Calculated properties

| compound | symmetry | case | theory | result |
|---|---|---|---|---|
| K2TiH6 | P-62m | - | PET-OMat-S+D3(BJ) (machine-learned potential) | lowest ω_opt(Γ) (< 0 if imaginary) 113.7 1/cm |
| Sr3Mg2Cu2As4 | P-3m1 | - | PET-OMat-S+D3(BJ) (machine-learned potential) | lowest ω_opt(Γ) (< 0 if imaginary) 56.74 1/cm |
| NbP2 | C2/m | +2.4% uniaxial strain along [010] | PET-OMat-S (machine-learned potential) | lowest ω_opt(Γ) (< 0 if imaginary) 152.0 1/cm |
| CsAlSe2 | Ama2 | - | r2SCAN meta-GGA | lowest ω_opt(Γ) (< 0 if imaginary) 21.27 1/cm; ε∞ (isotropic average) 3.316; long-wavelength index of refraction (isotropic average) 1.821 |